First-principles data

Formula; Space group; Method; Formation energy per atom [eV/atom]
In2Ga2AlP5; Imm2; PET-OMat-S (machine-learned potential); -0.38
ScAgCuZn; F-43m; PET-MAD-S 1.6 (machine-learned potential); -0.23
Pd2AgSn; P4/mmm; RPA@r2SCAN; -0.35
orthorhombic SrCuO2; -; BEEF-vdW; -1.68
rhombohedral Cd2 O6 Sb1 Y1; R3; r2SCAN+rVV10; -2.15
monoclinic Hg1 S4 Te2 Zn5; Cm; r²SCAN; -0.67
trigonal C2 Hf3 S2 Zr1; P3m1; MACE-MPA-0 (machine-learned potential); -1.38
tetragonal Ca1 Mg1 Se2; P4/mmm; PBEsol+D3; -1.63